Crystal & Symmetry & System & Theory & Remark & Result \\
\hline
beta-trisilicon tetranitride & - & hydrogen substitutional on nitrogen (HN), H_N on the 2c site (3-fold axis), q = -2, relaxed to H_i beside V_N, phonon–carrier scattering neglected, 1e20 cm^-3 & PBEsol (partly with r2SCAN force constants) + T-matrix and Boltzmann transport & the same calculation in r2SCAN missed its lab check on dopants that give free carriers; the defect's scattering is probably a little low; this method makes the pure crystal's conductivity far too high; rough, as an atom is too loosely held to be harmonic & average phonon-defect scattering rate at 2 THz 1.9 ns⁻¹; average phonon-defect scattering rate at 3 THz 11 ns⁻¹; average phonon-defect scattering rate at 4 THz 29 ns⁻¹; average phonon-defect scattering rate at 6 THz 130 ns⁻¹; average phonon-defect scattering rate at 8 THz 130 ns⁻¹; average phonon-defect scattering rate at 12 THz 150 ns⁻¹ \\
ZnInGaO4 & R3m & Ag on Zn's site, ordered model, charge +1, no free-carrier scattering, 1e20 defects/cm³ & r2SCAN + T-matrix and Boltzmann transport & this method missed its lab check on dopants that give free carriers; the defect's scattering is probably a little low; the real, disordered material conducts heat much less well & average phonon-defect scattering rate at 0.5 THz 0.047 ns⁻¹; average phonon-defect scattering rate at 1 THz 0.92 ns⁻¹; average phonon-defect scattering rate at 1.5 THz 8.6 ns⁻¹; average phonon-defect scattering rate at 2 THz 120 ns⁻¹; average phonon-defect scattering rate at 3 THz 63 ns⁻¹; average phonon-defect scattering rate at 4 THz 54 ns⁻¹ \\
beta-Ga2O3 & C2/m & interstitial Si, charge +4, no free-carrier scattering, 1e20 defects/cm³ & HSE06 (partly with r2SCAN force constants) + T-matrix and Boltzmann transport & the same calculation in r2SCAN missed its lab check on dopants that give free carriers; the defect's scattering is probably a little low; rough, as a distortion around the defect is nearly unstable & average phonon-defect scattering rate at 1.5 THz 110 ns⁻¹; average phonon-defect scattering rate at 2 THz 230 ns⁻¹; average phonon-defect scattering rate at 3 THz 310 ns⁻¹; average phonon-defect scattering rate at 4 THz 240 ns⁻¹; average phonon-defect scattering rate at 6 THz 230 ns⁻¹ \\